First-principles data

Crystal & Case & Method & Remark & Result \\
\hline
Cl substituting for Mo at the coincidence interface of tetragonal MoSi2(110) with bcc Ta(110) & one solute atom per 1.06 nm², matched at 3:7 surface cells, rotated by 24.7°, Ta strained by 1.4% and -3.1% & RPBE & not checked against measurements; an idealized interface, with no sites tried inside the Ta; a lower, rearranged form isn't counted & segregation energy from a substitutional site in bulk MoSi2 (negative if bound) (most stable site) -2.64 eV \\
Cl replacing Mo at the (114)[1-10] STGB in C11b MoSi2 & area per solute atom of 0.81 nm² & RPBE & not checked against measurements; the solute relaxes over 1 Å off that site & segregation energy from a substitutional site in bulk MoSi2 (negative if bound) (most stable site) -2.09 eV \\
phosphorus on Si sites in the tetragonal MoSi2(110) / Ti-terminated TiN(111) coincidence interface & Γ = 1/0.71 atoms/nm², 4:9 interface supercell, twisted by 0.1°, TiN lattice strained 0.9% and 0.6% & DFT-PBEsol & not checked against measurements; an idealized interface, with no sites tried inside the TiN & segregation energy from a substitutional site in bulk MoSi2 (negative if bound) (most stable site) -0.61 eV \\
chlorine on Mo sites in the tetragonal MoSi2(110) / Ta-terminated WC-type TaN(0001) coincidence interface & Γ = 1/0.71 atoms/nm², 4:9 interface supercell, twisted by 0.1°, TaN lattice strained 2.8% and 2.5% & DFT-r2SCAN & not checked against measurements; an idealized interface, with no sites tried inside the TaN & segregation energy from a substitutional site in bulk MoSi2 (negative if bound) (most stable site) -3.31 eV \\
Si substituting for Mo at the coincidence interface of tetragonal MoSi2(110) with β-Si3N4(0001) & 3:1 surface-cell coincidence at 29.9° rotation, Si3N4 strained by 3.1% and 2.8%, one antisite atom per 0.53 nm² & DFT-r2SCAN & not checked against measurements; an idealized interface, with no sites tried inside the Si3N4; the two sides sheared, so it depends on the coverage & segregation energy from a substitutional site in bulk MoSi2 (negative if bound) (most stable site) -4.84 eV \\
Si substituting for Mo at the metastable form of the coincidence interface of tetragonal MoSi2(110) with O-terminated α-quartz SiO2(0001) & substituting for Mo 0.5 Å from the interface plane, one antisite atom per 1.59 nm², matched at 9:7 surface cells, rotated by 19°, SiO2 strained by 4.4% and 4% & DFT-r2SCAN & not checked against measurements; an idealized interface, with no sites tried inside the SiO2; the partner has distorted; the clean interface may be only metastable; the host has moments that may be an artifact & segregation energy from a substitutional site in bulk MoSi2 (negative if bound) -6.10 eV \\
Mo substituting for Si at the coincidence interface of tetragonal MoSi2(110) with Si-terminated 3C-SiC(111) & substituting for Si 0.7 Å from the interface plane, one antisite atom per 0.71 nm², matched at 4:9 surface cells, rotated by 0.1°, SiC strained by -2% and -2.3% & DFT-r2SCAN & not checked against measurements; an idealized interface, with no sites tried inside the SiC & segregation energy from a substitutional site in bulk MoSi2 (negative if bound) -2.93 eV \\
Mo substituting for Si at the coincidence interface of tetragonal MoSi2(110) with Ti(0001) & substituting for Si 0.6 Å from the interface plane, one antisite atom per 0.71 nm², matched at 4:9 surface cells, rotated by 0.1°, Ti strained by 2.8% and 2.5% & DFT-r2SCAN & not checked against measurements; an idealized interface, with no sites tried inside the Ti; a lower, rearranged form isn't counted & segregation energy from a substitutional site in bulk MoSi2 (negative if bound) -1.92 eV \\